formula  case  theory  remark  result
polar Pca2_1 HfO2(001) slab between the W faces of two WN(0001) electrodes shorted together  8 cation monolayers, single-domain state, abrupt contacts to NiAs-type WN strained onto the film, P defined relative to centrosymmetric cubic fluorite  RPBE on r2SCAN+rVV10 geometries  the same calculation in r2SCAN+rVV10 missed its lab check; the electrode is strained by up to 6.7%; includes any change in the interface's bonding  n-type Schottky barrier for P away from the electrode relative to P toward it -0.40 eV
Ti(OMe)4 adsorbed on Si(100)-(2×1), with one OH and one H on each dimer, and every OH on the same side of the row  coverage 0.85 per nm², reacted: TiC4H13O5 (with OH from the surface, on Si)  ωB97M-V//r2SCAN+rVV10  not checked against measurements; counts from the monomer, though the vapour can be largely dimers; other products may be lower  reactive adsorption energy from the gas (negative if exothermic) -1.18 eV
freestanding (111) membrane of 5 cation layers taken from the rhombohedral R3 polymorph of HfO2  indexed on a 5.1 × 5.1 × 5.1 Å cell, at -1.5% biaxial strain, bare, faces named by its polarization as cut  one-shot HSE06 on r2SCAN+rVV10 orbitals and geometries  not checked against measurements; the film left that phase as it relaxed, and what it became depends on the search; the k-mesh can miss a band edge  ionisation potential at the positive polar surface 8.14 eV; ionization energy of the negative polar surface 8.14 eV; depth of the conduction band minimum below the vacuum level of the positive polar face 2.11 eV; EA (negative polar face) 2.11 eV; theoretical E_g (counting any surface states) 6.03 eV
gas-phase formation of BBr2CH3 and Al(CH3)2Br from BBr3 and Al(CH3)3 via ligand exchange  -  ωB97X-D3(BJ)  -  entropy of the singlet transition state relative to the separated reactants at 298 K and 1 bar -175.6 J/(mol K); ΔZPVE from the separated reactants to the singlet TS 5.4 kJ/mol
wurtzite-type GaN with zinc substituted on 16.7% and silicon on 16.7% of the cation sites  (0001) film, in-plane biaxial strain +2%, a single quasi-random Ga32Zn8Si8N48 configuration  r2SCAN+rVV10  -  mean Z*_⊥(N), perpendicular to c -2.65 e; mean Z*_zz of N (z ∥ c) -2.75 e
gas-phase reaction GaCl2(NH2) → GaCl(NH2) + Cl  -  a collision-limit estimate on r2SCAN-D4//PBE0-D3(BJ)  not checked against measurements  maximum possible log10 k∞ at 200 °C, k∞ in s⁻¹ -28.8; maximum possible log10 k∞ at 300 °C, k∞ in s⁻¹ -20.7; maximum possible log10 k∞ at 400 °C, k∞ in s⁻¹ -15.1
Al(C2H5)F2* dissociation into AlF2* and C2H5* on the Al/Ni-terminated NiAl(110) surface  -  harmonic transition-state theory on r2SCAN+rVV10//rev-vdW-DF2  the same calculation in rev-vdW-DF2 missed its lab check on barriers  200 °C forward rate constant, log10(k/s⁻¹) 3.6; 300 °C forward rate constant, log10(k/s⁻¹) 5.2; 400 °C forward rate constant, log10(k/s⁻¹) 6.3; log10 of the backward rate constant in site⁻¹ s⁻¹ at 300 °C and unit coverages 10.8; common logarithm of the reaction probability per molecule striking the surface from the gas at 300 °C 0.0
gaseous TaMe4  name: tetramethyltantalum  ωB97M-V//ωB97X-D3(BJ)  a structure keeps a stray imaginary mode  positive-ion energy change on relaxing from the neutral's geometry -0.45 eV; anion relaxation energy (E_relaxed − E_neutral geometry) -0.15 eV